| Crystal | Symmetry | Theory | Remark | Site magnetic moment (max.) [μB] | Saturation magnetic polarisation J<sub>s</sub> [T] | Lowest energy among non-FM spin configurations, referenced to FM [meV per magnetic atom] |
|---|---|---|---|---|---|---|
| LuO<sub>4</sub>U | #140 | DFT-r2SCAN | the magnetic order is undecided | 0.89 | 0.16 | 0.0 |